DFT results

crystal; symmetry; functional; result
FeNi5Ir2; Pbam; r²SCAN; states at the Fermi level 0.91 per eV per atom
La2TiIr4Ge3; P-4m2; r²SCAN; "permittivity at 633 nm (ε1) 11; permittivity at 633 nm (ε2) 17"
BaLa3; P4/mmm; r²SCAN; "interband ε2 (3 eV) 6.9; interband ε2 (5 eV) 2.4"
SrCu4F12; Im-3; r²SCAN; "states at the Fermi level per eV per atom of its element (Sr 4d) 0.001; states at the Fermi level per eV per atom of its element (Cu 3d) 0.22; states at the Fermi level per eV per atom of its element (F 2p) 0.035"